Computed values

r²SCAN+rVV10 predicts that CF$_2$ on the GaN(0001) surface with three Cl atoms per four top-layer Ga (adsorbed as the whole molecule, 0.95 per square nanometre) (remark: the slab has an unscreened polarization field; a bond of the surface opens) has a shortest bond length between an C atom of the adsorbate and an Ga atom of the surface of 2.07 Å, a shortest bond length between an C atom of the adsorbate and an Cl atom of the surface of 1.91 Å and a largest-magnitude change in C-F bond length on adsorption (signed) of 0.063 Å.